First-principles data

crystal  system  method  remark  ¹⁷O quadrupolar coupling constant C_Q [MHz]  asymmetry parameter of the nuclear quadrupole interaction
InGaZnO4 quenched into the amorphous state at 270 K ps⁻¹  O atom (bonded to 1 In, 1 Ga and 1 Zn; 3.41 Å from the defect) at an O vacancy (charge 0; the missing O was bonded to 1 In, 1 Ga and 1 Zn; nearest metals Ga at 1.6 Å, In at 2.4 Å, Zn at 2.5 Å, Zn at 2.8 Å and In at 3.0 Å)  r²SCAN  such values missed their lab check; a learned potential made the glass; it may ionize in a larger cell  4.99  0.13